Calculated properties

interstitial Pt in amorphous Si₃N₄, charge +2, Fermi level at mid-gap, mean over cells' lowest sites by HSE06 on r²SCAN geometries (remark: not checked against measurements; a learned potential made the glass; the guest binds to a flaw of the glass in some cells) → solution energy (against a free Pt atom) -2.02 eV
molybdenum mononitride in Pnma, orthorhombic, V_Mo–C complex, C next to 1 N, host N displaced off the lattice sites, including the vacancy's formation, C taken from diamond, removed Mo referred to the pure element by RPBE on rescaled r²SCAN geometries (remark: not checked against measurements; the defect's cell may have distorted, which slightly raises its energy) → solution energy (without zero-point energy) 3.15 eV
rhodium aluminide in Pm-3m, cubic, Ag_Rh, rich limits set by the pure elements or spontaneous vacancies, ignoring other compounds by RPBE on r²SCAN geometries (remark: not checked against measurements) → solution energy (Rh-rich, Ag from bulk Ag) 2.50 eV, solution energy (Al-rich, Ag from bulk Ag) 0.91 eV
trimolybdenum silicide in Pm-3n, cubic, V_Mo–P complex, P next to 6 Mo and 3 Si, including the vacancy's formation, P taken from PH3 with release of H2, removed Mo referred to the pure element by r²SCAN+rVV10 on rescaled r²SCAN geometries (remark: not checked against measurements) → solution energy (without zero-point energy) 1.22 eV, solution energy (with zero-point energy from r2SCAN) 1.03 eV
TaB2 in P6/mmm, interstitial O, most stable site, O next to 2 B, O taken from H2O with release of H2 by DFT (r2SCAN) (remark: not checked against measurements; the real crystal is probably full of vacancies, unlike this ideal one) → solution energy (without zero-point energy) 3.98 eV, solution energy (with zero-point energy) 3.81 eV
interstitial Al atom in phosphosilicate glass with P/Si ratio 1/8, charge +2, Fermi level at mid-gap, mean over cells' lowest sites by PBEsol on r²SCAN geometries (remark: not checked against measurements; the glass is a bond-switching model) → solution energy (against bulk Al) 1.36 eV
Nb4N3 in I4/mmm, B trapped at a vacancy of Nb, the lowest of the inequivalent Nb sites, B next to 5 Nb, including the vacancy's formation, B taken from α-rhombohedral B, removed Nb referred to the pure element by r²SCAN+rVV10 on rescaled r²SCAN geometries (remark: not checked against measurements; a site further from the vacancy may bind it more) → solution energy (without zero-point energy) 1.00 eV
an extra Rh atom in amorphous Hf2Si2O5N2, charge -1, Fermi level at mid-gap, mean over cells' lowest sites by HSE06 on r²SCAN geometries (remark: not checked against measurements; a learned potential made the glass) → solution energy (against a free Rh atom) -2.21 eV
Ru2Al3 in I4/mmm, Mo on Al's site, the lowest of the inequivalent sites by DFT (r2SCAN) (remark: not checked against measurements) → solution energy (against bulk Mo and bulk Al) 1.19 eV
interstitial Ir in amorphous Si₂N₂O, charge 0, mean over cells' lowest sites by PBEsol on r²SCAN geometries (remark: not checked against measurements; a learned potential made the glass; the guest binds to a flaw of the glass in some cells) → solution energy (against bulk Ir) 2.50 eV, solution energy (against a free Ir atom) -5.87 eV
NiSi in Pnma, V on Si's site, rich limits set by the pure elements or spontaneous vacancies, ignoring other compounds by DFT (r2SCAN) (remark: not checked against measurements) → solution energy (Ni-rich, V from bulk V) 0.52 eV, solution energy (Si-rich, V from bulk V) 1.47 eV
niobium carbide in Fm-3m, cubic, Bi_Nb, rich limits set by the pure elements or spontaneous vacancies, ignoring other compounds by optB86b-vdW on r²SCAN geometries (remark: not checked against measurements) → solution energy (Nb-rich, Bi from bulk Bi) 6.20 eV, solution energy (C-rich, Bi from bulk Bi) 6.08 eV
ZrSi2 in Cmcm, Na on Si's site, the lowest of the inequivalent sites, rich limits set by the pure elements or spontaneous vacancies, ignoring other compounds by DFT (r2SCAN) (remark: not checked against measurements) → solution energy (Zr-rich, Na from bulk Na) 0.94 eV, solution energy (Si-rich, Na from bulk Na) 1.73 eV
titanium diboride in P6/mmm, hexagonal, Gaᵢ by PBEsol on r²SCAN geometries (remark: not checked against measurements; may not be converged with the cell's size; it pushes an atom of B off its site) → solution energy (against bulk Ga) 9.10 eV
trinickel silicide in Pm-3m, cubic, Clᵢ, most stable site, Cl next to 6 Ni, Cl taken from Cl2 gas by DFT (r2SCAN) (remark: not checked against measurements; the small cell strains the interstitial, raising its energy) → solution energy (without zero-point energy) 6.57 eV, solution energy (with zero-point energy) 6.62 eV
RuTi in Pm-3m, Fe on Ru's site, rich limits set by the pure elements or spontaneous vacancies, ignoring other compounds by RPBE on r²SCAN geometries (remark: not checked against measurements) → solution energy (Ru-rich, Fe from bulk Fe) 0.82 eV, solution energy (Ti-rich, Fe from bulk Fe) -0.67 eV